First-principles data

Compound  System  Functional  Remark  Result
stepped silicon (001)-(2×1) surface, rebonded SB edge structure, all other surface sites capped by H  reaction Si(SiH3)4(g) → Si(SiH3)3* + SiH3* (dissociative adsorption) at two neighbouring rebonded atoms at a step's foot (bare Si and bare Si), slab model with a 4.73 nm² lateral cell  rev-vdW-DF2//r²SCAN+rVV10  r2SCAN+rVV10 missed its lab check on barriers; a barrierless path may exist  E$_a$ from the adsorbed state 0.38 eV; E$_{TS}$ − E(separated reactants) -0.36 eV; reverse reaction barrier 2.52 eV; energetic span δE, max(E$_j$ − E$_i$) with state j after state i 0.38 eV
amorphous SiO$_2$ with a surface OH concentration of 4.1 × 10¹⁴ cm⁻²  etch step (*O)3Si(OH) + H3PO4(g) → (*O)2Si(OH)(OPO(OH)2) + *OH (H3PO4 breaking the Si-O back bond), at the silicon atom originally bound to oxygen at 1.59, 1.62, 1.64 and 1.65 Å, with the 1.65 Å bond being cleaved, 1.45 nm² slab model  RPBE//r²SCAN+rVV10  r2SCAN+rVV10 missed its lab check on barriers; a higher saddle may lie on the way; one patch of a glass that a learned potential made; one site of one small amorphous model; the surface is metastable, as it has a lower form  E$_a$ (from the adsorbed state) 0.92 eV; energy of the transition state with respect to the infinitely separated reactants 0.64 eV; activation energy of the reverse reaction 1.45 eV
otherwise H-covered Si(110)  reaction SiH3CH3(g) → SiH2CH3* + H* (dissociative adsorption; SiH2CH3 goes to the Ge atom and H to the Si atom) at two bonded surface atoms (bare Si and bare Ge), 1.25 nm² cell  HSE06-D3(BJ)//r²SCAN+rVV10  r2SCAN+rVV10 missed its lab check on barriers  E$_a$ from the adsorbed state 0.50 eV; E$_{TS}$ − E(separated reactants) -0.13 eV; reverse reaction barrier 2.10 eV; energetic span δE, max(E$_j$ − E$_i$) with state j after state i 0.50 eV